First-principles data

Formula	Space group	System	Theory	Remark	Result
gallium(III) arsenide	F-43m, #216	O_i at the Ga-terminated core of the Lomer dislocation, Burgers vector 1/2⟨110⟩, line along ⟨110⟩, glide plane (001), core structure: 5/7 ring, one defect per 16.0 Å of line	DFT (r2SCAN)	the crystal between the cell's cores is strongly sheared	distance from O to its nearest atom (at the core, charge 0) 1.80 Å; Löwdin charge of O (at the core, charge 0) -0.74 e; distance of its best site from the core's centre (charge 0) 0.7 Å; excess Voronoi volume of its best site in the clean core (charge 0) -0.5 %
silicon	Fd-3m, #227	Si-site O impurity at the 30-degree Shockley partial dislocation, Burgers vector 1/6⟨112⟩, line along ⟨110⟩, glide plane (111), core structure: glide set, with its core atoms paired along the line, one defect per 15.4 Å of line	DFT (r2SCAN)	-	distance from O to its nearest atom (in the bulk, charge 0) 1.69 Å; Löwdin charge of O (in the bulk, charge 0) -0.78 e; relaxation volume (in the bulk, charge 0) -13.0 Å³